Computed values

formula	space group	system	method	remark	top zone-centre optical mode [cm^-1]
AlC2Hf	#123	+2.4% uniaxial strain along [001]	HISS	without LO-TO splitting	628
HfZr2GeO8	Cmm2	-	DFT (PBEsol)	without LO-TO splitting	783
Ta3Tl	#123	-	GAM	without LO-TO splitting	191
GeMgN4Sc2	#121	on the lattice of MgSc2SiN4	r2SCAN meta-GGA	without LO-TO splitting	735
Sn3Si7	I-4m2	at 0.5 GPa	DFT (PBEsol)	without LO-TO splitting	465
BiMgRb	#129	-2.25% biaxial strain in the (110) plane, other dimensions held	r2SCAN meta-GGA	without LO-TO splitting	252
BeCdO2	#115	-	PBEsol+D3(BJ)-ATM	without LO-TO splitting	710
ordered Sc0.5In0.5N	#59	-3% uniaxial strain along [001]	DFT (PBEsol)	without LO-TO splitting	595
hexagonal GaInO3	#194	+1.5% shear strain between [0001] and [11-20]	r2SCAN+D4	without LO-TO splitting	681
PtSe2	#227	-	DFT (PBEsol)	without LO-TO splitting	225
Au5Sc	#216	on the lattice of YAu5	SevenNet-0 (machine-learned potential)	without LO-TO splitting	211
SnCl3	C2/m	at 2 GPa	PBEsol+D3	doubtful: the cells may differ in a second way, such as a distortion that only some of them made, so their differences needn't come from the stated change; without LO-TO splitting	372